Calculated properties

tetragonal Cu<sub>2</sub>O<sub>2</sub>S<sub>2</sub>Sr<sub>2</sub>Zn (I4/mmm, no. 139), (100) surface, d<sub>slab</sub> = 7.9 Å; r²SCAN; conduction band minimum below the vacuum level: 3.08 eV
SrHfCu4Al2 (P-6m2), neutral Hf-on-Cu antisite (11-fold site), 32-atom cell; PBEsol; DOS within ~0.4 eV of E<sub>F</sub>: 0.544 states/eV per atom
trigonal CaF<sub>6</sub>GaLi (P312, no. 149), (11-20) surface, d<sub>slab</sub> = 5.1 Å; HSE06; conduction band minimum below the vacuum level: 2.31 eV
monoclinic CoIr<sub>2</sub> (C2/m, no. 12), (100) surface, d<sub>slab</sub> = 4.7 Å; r²SCAN; mean nearest-neighbour (NN) spacing: 2.426 angstrom; extent of the slab's atomic coordinates along the surface normal: 3.212 angstrom; min. internuclear distance: 2.388 angstrom
cubic O<sub>2</sub>Ru (Pa-3, no. 205); PBEsol; enthalpy of formation: -1.08 eV per atom; vs experiment: O2Ru (P42/mnm): formation enthalpy = -72.8 kcal/mol (298 K)
ZrNbNO3 (P21); HSE06; min. internuclear distance: 1.917 angstrom
monoclinic Mo<sub>2</sub>Nb<sub>5</sub>Ti<sub>5</sub> (C2/m, no. 12), neutral point defect Ti<sub>Nb</sub> (next to 4 Nb and 10 Ti), supercell of 36 atoms; HISS; DOS within ~0.4 eV of E<sub>F</sub>: 0.938 states/eV per atom
rhombohedral Fe<sub>3</sub>Ir (R-3m, no. 166), neutral point defect V<sub>Fe</sub>, supercell of 32 atoms; r2SCAN+rVV10; DOS within ~0.4 eV of E<sub>F</sub>: 0.530 states/eV per atom; spin polarisation in the vicinity of the Fermi level: -28.44 %; total magnetic moment per cell: 72.98 μ_B; largest local magnetic moment (spin contribution): 3.106 μ_B
orthorhombic AgIrMoW (Pmm2, no. 25), (010) surface, d<sub>slab</sub> = 20.2 Å; r²SCAN; mean nearest-neighbour (NN) spacing: 2.679 angstrom; extent of the slab's atomic coordinates along the surface normal: 18.37 angstrom; min. internuclear distance: 2.546 angstrom
trigonal AgCu<sub>2</sub>Ru (P3m1, no. 156), (11-20) surface, d<sub>slab</sub> = 4.0 Å; r²SCAN; theoretical E<sub>gap</sub>: 0.00 eV
rhombohedral ordered Hf<sub>0.5</sub>Ti<sub>0.5</sub>NiSi (R3m, no. 160), (11-20) surface, d<sub>slab</sub> = 4.0 Å; HSE06; theoretical E<sub>gap</sub>: 0.66 eV
ZrMoSi (Pnma), (100) surface, 3.5 Å film; HSE06 (remark: doubtful: it includes the strain energy of another functional's geometry); surface formation energy: 2.82 J m⁻²
cubic Cs<sub>2</sub>F<sub>6</sub>IrK (Fm-3m, no. 225), (110) surface, d<sub>slab</sub> = 6.4 Å; HSE06; conduction band minimum below the vacuum level: 1.42 eV
monoclinic AgAl<sub>5</sub>CoRu<sub>3</sub> (Cm, no. 8), neutral point defect V<sub>Ru</sub> (next to 1 Ag, 7 Al, 2 Co and 4 Ru), 30-atom supercell, elemental reference states; r2SCAN+rVV10 (remark: doubtful: it includes the strain energy of another functional's geometry); formation energy E<sub>f</sub>: 2.24 eV
rhombohedral AuIn<sub>2</sub>SbSn<sub>2</sub> (R-3m, no. 166), neutral point defect Sn<sub>i</sub>, 24-atom supercell, elemental reference states; r²SCAN (remark: doubtful: it includes the strain energy of another functional's geometry); formation energy E<sub>f</sub>: 1.25 eV
monoclinic HgNaSe (C2/m, no. 12), (010) surface, d<sub>slab</sub> = 5.4 Å; LDA (remark: doubtful: it includes the strain energy of another functional's geometry); surface formation energy: 0.28 J m⁻²